DFT results

We ran hybrid DFT (HSE06) on a Zn_Li center in monoclinic Na2Li2RuO4 (sodium lithium ruthenium oxide) [C2/m] (site fraction 1/6) (remark: not the ground state; doubtful) and found that its computed maximum bandgap in the neighbourhood of the Fermi energy is 0.660 eV. We ran DFT (r2SCAN) on a Hg_Ag center in tetragonal Ag1 Al1 Se4 Si1 [I-4] (site fraction 1/5) and found that its a is 5.943 Å, its c lattice constant is 10.02 Å, its average distance from the impurity site to the 4 nearest atoms is 2.849 Å and its lattice volume change on a per-atom basis is 2.121 %. We ran hybrid DFT (HSE06) on a Rb_i^0 center in tetragonal RbAuC2 (rubidium gold carbide) [P4/mmm] (32-atom simulation cell, with respect to the elemental phases) (remark: doubtful: it includes the strain energy of another functional's geometry) and found that its formation energy is 0.5 eV. When the (11-20) surface of ZnAl4As4Se [R3m] (8.0 Å film) is calculated with DFT (PBEsol), the specific surface energy is 0.7 J/m^2. We ran DFT (PBEsol) on a V_Pd^0 center (14-fold site) in tetragonal MgYPd5P2 (magnesium yttrium palladium phosphide) [P4/mmm] (calculated in a cell of 36 atoms) and found that its density of states N(E) averaged over approximately EF ± 0.4 eV is 0.296 states/eV per atom. We ran hybrid DFT (HSE06) on the cubic intermetallic MgRhNiIn(110) surface [F-43m] (film thickness 6.6 Å) and found that its computed band gap Eg is 0.0 eV. When orthorhombic intermetallic SrMgIn3 [F222] is calculated with r²SCAN+D3(BJ), the computed band gap Eg is 0.0 eV. When the tetragonal intermetallic Co8Au(001) surface [I4/mmm] (film thickness 5.3 Å) is calculated with EAM (force field), the specific surface energy is 1.9 J/m^2. When Y2Sc5N7 [C2/m] is calculated with DFT (r2SCAN), the volume per atom is 12 Å³ per atom. When Nb4W3 [Cm] is calculated with DFT (PBEsol), the density of states N(E) averaged over approximately EF ± 0.2 eV is 0.718 states/eV per atom, the G_Hill is 76.92 GPa, the E_VRH is 208.2 GPa, the Hill-averaged Poisson ratio is 0.353, the polycrystalline P-wave velocity is 5.067 km s⁻¹ and the speed of sound (shear waves, polycrystal) is 2.414 km s⁻¹. We ran DFT (r2SCAN) on the (101) face of tetragonal RbCo2Se2 (rubidium cobalt selenide) [I4/mmm] (film thickness 3.7 Å) and found that its density of states N(E) averaged over approximately EF ± 0.2 eV is 0.282 states/eV per atom, its spin polarization near the Fermi level is -51.01 % and its max. atomic spin moment ms is 1.924 Bohr magnetons. We ran r²SCAN+D3(BJ) on Au substituting for P (site 4 of 4) in beta-ZnP2 [P21/c] (1 in 16) and found that its substitution energy E_sub is 1.8 eV. We ran DFT (PBEsol) on trigonal Ca2SnTe3 (calcium tin telluride) [P-3m1] and found that its lowest optical-branch frequency at the BZ center (negative for an imaginary mode) is 59.66 cm-1. When monoclinic intermetallic CoNi4 [C2/m] is calculated with DFT (r2SCAN), the a is 4.252 Å, the lattice parameter b is 2.456 Å, the c lattice constant is 10.20 Å, the D_calc is 9.244 g cm⁻³, the ⟨dNN⟩ is 2.455 Å and the average nearest-neighbor distance around Co (CN = 12) is 2.462 Å. We ran DFT (PBEsol) on an Al_Ga center (12-fold site) in tetragonal intermetallic ZrMnGa5 [P4/mmm] (site fraction 1/20) and found that its a is 4.079 Å, its c lattice constant is 6.727 Å, its average distance from the impurity site to the 12 nearest atoms is 2.882 Å and its lattice volume change on a per-atom basis is 0.159 %. When the (100) face of orthorhombic K2CuVSe4 (potassium copper vanadium selenide) [Fddd] (film thickness 5.5 Å) is calculated with hybrid DFT (HSE06), the computed band gap Eg is 1.0 eV.